Computed values

Q: What does r2SCAN+rVV10 give for the reaction Si3H8(g) → SiH(SiH3)2* + H* (dissociative adsorption) at two neighbouring rebonded atoms at a step's foot (bare Si and bare Si) on otherwise H-covered Si(001)-2×1 with rebonded SB steps (4.73 nm² cell)?
A: The new Si-Si bond length in the product is 2.34 angstrom and the length of the newly formed H-Si bond in the product is 1.49 angstrom.